First-principles data

Rb2PdC2 (P-3m1) was studied in PET-OMat-S+D3(BJ) (machine-learned potential), where its heat of formation equals 0.03 eV atom⁻¹.
AlBN2 (R3m) was studied in SevenNet-0 (machine-learned potential), where its heat of formation equals -1.02 eV atom⁻¹.
Within DFT-LDA, YInCl2 (R3m) (remark: doubtful: it includes the strain energy of another functional's geometry) is found to have a heat of formation of -1.30 eV atom⁻¹.
CaMg2Bi2 (P-3m1) was studied in GGA-PBEsol, where its heat of formation equals -0.57 eV atom⁻¹.
ordered In0.75Ga0.25P (Cm) was studied in PBE+D3 (remark: doubtful: it includes the strain energy of another functional's geometry), where its heat of formation equals -0.31 eV atom⁻¹.
Within r2SCAN meta-GGA, Lu2TaNbO8 (P2) (remark: doubtful: it includes the strain energy of another functional's geometry) is found to have a heat of formation of -3.58 eV atom⁻¹.
Within GGA-PBEsol, CrGe2S3 (Immm) is found to have a heat of formation of -0.29 eV atom⁻¹.
Within AM05+SOC, ordered Sn0.5Ge0.5 (R3m) (remark: doubtful: it includes the strain energy of another functional's geometry) is found to have a heat of formation of 0.09 eV atom⁻¹.
ordered Ge0.375Sn0.5Si0.125 (Cm) was studied in GGA-PBEsol, where its heat of formation equals 0.05 eV atom⁻¹.
Within PET-OMAD-S (machine-learned potential), antifluorite Rh2P is found to have a heat of formation of -0.82 eV atom⁻¹.
MgGeN2 (P3m1) was studied in MACE-MPA-0 (machine-learned potential), where its heat of formation equals -0.45 eV atom⁻¹.
Within GGA-PBE, MgNb2O5 (Cmcm) (remark: doubtful: it includes the strain energy of another functional's geometry) is found to have a heat of formation of -2.51 eV atom⁻¹.
Within PET-OMat-S (machine-learned potential), an isolated sheet of In5GaTe4Se2 is found to have a heat of formation of -0.41 eV atom⁻¹.
pyrite-type FeTe2 (Pa-3) was studied in GGA-PBEsol (remark: doubtful: it includes the strain energy of another functional's geometry), where its heat of formation equals -0.17 eV atom⁻¹. In experiments on FeTe2 (Pnnm), the formation enthalpy is -17.2 kcal/mol (298 K).
BiSbO2Br2 (Imma) was studied in r2SCAN+D4, where its heat of formation equals -1.33 eV atom⁻¹.
LaOH (P4/nmm) was studied in vdW-DF-cx (remark: doubtful: it includes the strain energy of another functional's geometry), where its heat of formation equals -2.36 eV atom⁻¹.